Simulation summary

conversion of surface-bound HCOOH to surface-bound COOH and one H adatom on Mo(321) with acac preadsorbed at an areal density of 1.8 nm⁻², 1.67 nm² cell, acac: acetylacetonate
functional: RPBE//rev-vdW-DF2
remark: the layer has a lower arrangement that the search missed; the clean surface's cell may differ in width
change in apparent activation energy relative to the clean surface, both measured from the gas phase: 0.14 eV

reaction Ru(acac)2(CO)₂* → Ru(acac)(CO)₂* + acac* on Ru(101̄5) precovered with 5.9 CO per nm², 1.69 nm² cell, acac: acetylacetonate
functional: rev-vdW-DF2
remark: this method missed its lab check on clean surfaces' barriers; the clean surface was searched harder than the layer; DFT didn't follow the whole path; it binds differently on the clean surface; the clean surface's value is doubtful
change in apparent activation energy relative to the clean surface, both measured from the gas phase: 1.85 eV

reaction Rh(EtCp)(cod)* → Rh(cyclo[C(CHCH3)CHCHCHCH])(cod)* + H* on Rh(211) precovered with 7.9 O per nm², 1.78 nm² cell, cod: 1,5-cyclooctadiene
functional: rev-vdW-DF2
remark: this method missed its lab check on clean surfaces' barriers; the barrier may be too high, as the path starts above the reactants' lowest state; the surface itself rearranges; the layer rearranges into a higher form than its reference, and a lower one may exist; it binds differently on the clean surface
change in apparent activation energy relative to the clean surface, both measured from the gas phase: 2.63 eV

the reaction Si3H8* + Cl* → SiH3SiH2SiH2* + HCl* on Si-terminated NiSi2(111) precovered with 8.7 Cl per nm², 1.15 nm² cell
functional: rev-vdW-DF2
remark: this method missed its lab check on clean surfaces' barriers; the barrier may be too high, as the path starts above the reactants' lowest state; the surface itself rearranges; the layer rearranges into a higher form than its reference, and a lower one may exist; only an estimate, as no saddle converged
change in apparent activation energy relative to the clean surface, both measured from the gas phase: 2.42 eV

reaction Ir(C2H4)2(Cp)* → Ir(C2H4)(Cp)* + C2H4* on Ir(211) precovered with 7.7 NH per nm², A = 1.82 nm²
functional: r2SCAN+rVV10//rev-vdW-DF2
remark: the same calculation in rev-vdW-DF2 missed its lab check on clean surfaces' barriers; the barrier may be too high, as the path starts above the reactants' lowest state; the clean surface was searched harder than the layer; DFT didn't follow the whole path; the clean surface's value is doubtful
change in apparent activation energy relative to the clean surface, both measured from the gas phase: 4.33 eV

SiH₃CH₃* → CH₃* + SiH₃* step on a mixed Co/Si-terminated CoSi(100) slab carrying 1.9 co-adsorbed Cp per nm², A = 1.56 nm²
functional: r2SCAN+rVV10//rev-vdW-DF2
remark: the same calculation in rev-vdW-DF2 missed its lab check on clean surfaces' barriers; the clean surface was searched harder than the layer; the slab's lower magnetic state isn't used; the clean surface's cell may differ in width; the clean surface's value is doubtful
change in apparent activation energy relative to the clean surface, both measured from the gas phase: 0.18 eV

elementary step Ni(PF₃)₄* → Ni(PF₃)₃* + PF₃* on NiSi(111) (Ni/Si termination) precovered with 1.9 PF₃ per nm², A = 1.54 nm²
functional: r2SCAN+rVV10//rev-vdW-DF2
remark: the same calculation in rev-vdW-DF2 missed its lab check on clean surfaces' barriers; the clean surface was searched harder than the layer
change in apparent activation energy relative to the clean surface, both measured from the gas phase: -0.11 eV

reaction TaI* → Ta* + I* on Al-terminated Al₃Ta(110) precovered with 17.2 Al per nm², A = 1.4 nm²
functional: rev-vdW-DF2
remark: this method missed its lab check on clean surfaces' barriers; the barrier may be far too high, as the path may not begin at the reactant's lowest pose; the surface itself rearranges; only an estimate, as no saddle converged; the top lies below the separated reactants or products
change in apparent activation energy relative to the clean surface, both measured from the gas phase: -0.23 eV